Calculated properties

Ni3Si (Pm-3m), +6.75% shear strain between [110] and [001] / HSE12s / density of states within about 0.2 eV of the Fermi energy: 0.373 states/eV per atom / average electron speed at the Fermi level: 2.135 10⁵ m/s / strain-induced change in total energy: 18.97 meV/atom / shear component of the stress tensor: 8.601 GPa
tetragonal NiNb5 (#123) / PBEsol / density of states within about 0.2 eV of the Fermi energy: 1.174 states/eV per atom / VRH shear modulus G: 32.24 GPa / modulus of elasticity (Hill average): 91.53 GPa / elastic stiffness coefficient c11: 244.8 GPa / elastic stiffness coefficient c12: 186.5 GPa / elastic stiffness coefficient c13: 143.8 GPa
tetragonal AuIrHf4 (#123) / HSE06 / density of states within about 0.2 eV of the Fermi energy: 0.338 states/eV per atom / VRH shear modulus G: 70.54 GPa / modulus of elasticity (Hill average): 183.3 GPa / elastic stiffness coefficient c11: 243.1 GPa / elastic stiffness coefficient c12: 98.52 GPa / elastic stiffness coefficient c13: 122.7 GPa
cubic AlAu2 (#225) / r2SCAN-L / density of states within about 0.2 eV of the Fermi energy: 0.342 states/eV per atom / average electron speed at the Fermi level: 12.81 10⁵ m/s
rhombohedral ZnRh3Sr2 (#166) / HSEsol / density of states within about 0.2 eV of the Fermi energy: 0.336 states/eV per atom
tetragonal GaPdBaSi2 (#107) / LAK / density of states within about 0.2 eV of the Fermi energy: 0.315 states/eV per atom
La2AsBi (R-3m) / optB88-vdW / density of states within about 0.2 eV of the Fermi energy: 0.161 states/eV per atom / average electron speed at the Fermi level: 4.504 10⁵ m/s
rhombohedral Ge3SeS5 (#146), at the lattice parameters of Pt3SeS5 / MS2 / density of states within about 0.2 eV of the Fermi energy: 0.071 states/eV per atom
AgPdSn2 (P4/mmm) / BLYP / density of states within about 0.2 eV of the Fermi energy: 0.404 states/eV per atom / average electron speed at the Fermi level: 7.699 10⁵ m/s
LaCuGa2Al4 (P4/mmm), on the lattice of LaAuGa2Al4 / WC / density of states within about 0.2 eV of the Fermi energy: 0.279 states/eV per atom
rhombohedral AlB3As4 (#160), at the lattice parameters of AlB3P4 / SCAN+rVV10 / density of states within about 0.2 eV of the Fermi energy: 0.099 states/eV per atom
tetragonal ZrTa2Mg (#99), at the lattice parameters of MgHf2Zr / WC / density of states within about 0.2 eV of the Fermi energy: 1.354 states/eV per atom / average electron speed at the Fermi level: 2.114 10⁵ m/s
Ti2Nb3N5 (P-6m2) / LDA / density of states within about 0.2 eV of the Fermi energy: 0.514 states/eV per atom / maximum site-projected spin moment: 0.000 μ_B
YCu2Zn3 (P6/mmm) / r2SCAN / density of states within about 0.2 eV of the Fermi energy: 0.444 states/eV per atom / isotropically averaged Drude plasma energy: 5.709 eV / ωp (basal plane): 5.336 eV / Drude plasma energy ħω_p along the c axis: 6.390 eV / direction-averaged ρλ: 10.66 10⁻¹⁶ Ω m² / in-plane ρ0 × λ (⊥ c): 11.70 10⁻¹⁶ Ω m²
tetragonal AlPd2Pt (#123), at the lattice parameters of PtPd2In / PBEsol / density of states within about 0.2 eV of the Fermi energy: 0.847 states/eV per atom / average electron speed at the Fermi level: 3.408 10⁵ m/s
monoclinic AgKAsCl6 (#5) / r2SCAN+SOC (remark: doubtful: the average over energy may be far from the value at the Fermi level itself, and can even change the other way) / density of states within about 0.2 eV of the Fermi energy: 0.582 states/eV per atom
trigonal Ir3Mg2Sb (#164) / HISS+SOC / density of states within about 0.2 eV of the Fermi energy: 0.198 states/eV per atom
orthorhombic ordered YP0.25Sb0.75 (#65), at the lattice parameters of Sc4PSb3 / r2SCAN / density of states within about 0.2 eV of the Fermi energy: 0.124 states/eV per atom
Hf3C2P (P-3m1) / LDA / density of states within about 0.2 eV of the Fermi energy: 0.200 states/eV per atom
tetragonal CuAg2SbTe4 (#121) / r2SCAN+SOC / density of states within about 0.2 eV of the Fermi energy: 0.302 states/eV per atom
LaScSe2 (R3m) / optB86b-vdW / density of states within about 0.2 eV of the Fermi energy: 0.451 states/eV per atom / average electron speed at the Fermi level: 3.121 10⁵ m/s
hexagonal Pd2Si3 (#194), [0001] axis strained by +2.4%, remaining dimensions unchanged / HSE06 / density of states within about 0.2 eV of the Fermi energy: 0.230 states/eV per atom
Ga3AlP2Sb2 (R3m), on the lattice of Ga3AlP2As2 / r2SCAN / density of states within about 0.2 eV of the Fermi energy: 0.025 states/eV per atom
cubic AlFeMnW (#216) / r2SCAN / density of states within about 0.2 eV of the Fermi energy: 0.141 states/eV per atom